Computed values

DFT-PBEsol predicts that an isolated Ru atom on a single MoS$_{2}$ layer (remark: the same calculation in r2SCAN+rVV10 missed its lab check on metal adatoms) has an adsorption energy from the free atom (negative if bound) of -3.760 eV.

r²SCAN+rVV10 gives a single Mo adatom on W(110) with Mo in a quarter of its top layer (remark: this method missed its lab check on metal adatoms; the added element's arrangement is assumed) an adsorption energy from the free atom (negative if bound) of -5.217 eV.

DFT-PBEsol gives a single Mg adatom on Mg(0001) (remark: the same calculation in r2SCAN+rVV10 missed its lab check on metal adatoms) an adsorption energy from the free atom (negative if bound) of -0.819 eV.

DFT-PBEsol gives a lone Co ad-atom on Ta(110) (remark: the same calculation in r2SCAN+rVV10 missed its lab check on metal adatoms; functionals disagree on its spin) an adsorption energy from the free atom (negative if bound) of -5.614 eV.

DFT-PBEsol predicts that a single Mo adatom on two layers of pseudomorphic Nb on Mo(110) (remark: the same calculation in r2SCAN+rVV10 missed its lab check on metal adatoms; the added element's arrangement is assumed) has an adsorption energy from the free atom (negative if bound) of -4.892 eV.

r²SCAN+rVV10 predicts that a lone platinum adatom on Pt(110) (remark: this method missed its lab check on metal adatoms; the slab's magnetism may be an artefact) has an adsorption energy from the free atom (negative if bound) of -5.866 eV.

RPBE predicts that a lone Fe adatom on Ti-terminated TiN(111) with nothing else adsorbed (remark: the same calculation in r2SCAN+rVV10 missed its lab check on metal adatoms; functionals disagree on its spin; the slab's magnetism may be an artefact) has an adsorption energy from the free atom (negative if bound) of -3.622 eV.

r²SCAN+rVV10 gives an isolated Ru adatom on Cu(111) covered with 0.25 ML of S (remark: this method missed its lab check on metal adatoms; functionals disagree on its spin; the added element's arrangement is assumed) an adsorption energy from the free atom (negative if bound) of -5.090 eV.

RPBE predicts that the Cu monomer on Co(0001) with a quarter of the first-layer atoms replaced by Zr (remark: the same calculation in r2SCAN+rVV10 missed its lab check on metal adatoms; the added element's arrangement is assumed) has an adsorption energy from the free atom (negative if bound) of -2.989 eV.

r²SCAN+rVV10 gives C/AlN(10$\bar{1}$0) (single adatom, bare surface) (remark: not checked against measurements) an adsorption energy from the free atom (negative if bound) of -4.431 eV.

DFT-PBEsol predicts that a single Rh adatom on Rh(111) under 3% biaxial tensile strain (remark: the same calculation in r2SCAN+rVV10 missed its lab check on metal adatoms; functionals disagree on its spin) has an adsorption energy from the free atom (negative if bound) of -5.232 eV.

r²SCAN+rVV10 predicts that a single Au adatom on Ti(0001) (remark: this method missed its lab check on metal adatoms) has an adsorption energy from the free atom (negative if bound) of -4.433 eV.

DFT-PBEsol predicts that an isolated Ti adatom on a 1T-HfS$_{2}$ monolayer (remark: the same calculation in r2SCAN+rVV10 missed its lab check on metal adatoms) has an adsorption energy from the free atom (negative if bound) of -5.333 eV.

r²SCAN+rVV10 gives a single Cr adatom on bare θ-TaN(0001), ending in Ta (remark: this method missed its lab check on metal adatoms; the program warned about an electronic state; the slab's magnetism may be an artefact) an adsorption energy from the free atom (negative if bound) of -3.493 eV.

r²SCAN+rVV10 gives a single Ir adatom on a (1×1) Cu bilayer on Ir(111) (remark: this method missed its lab check on metal adatoms; the adatom is metastable, as it's lower once it enters or rearranges the surface; it's partly embedded in the top layer; the program warned about an electronic state; the added element's arrangement is assumed) an adsorption energy from the free atom (negative if bound) of -5.034 eV.

HSE06+D3(BJ)//r²SCAN+rVV10 predicts that a single Co adatom on monolayer h-BN (remark: the same calculation in r2SCAN+rVV10 missed its lab check on metal adatoms) has an adsorption energy from the free atom (negative if bound) of -0.174 eV.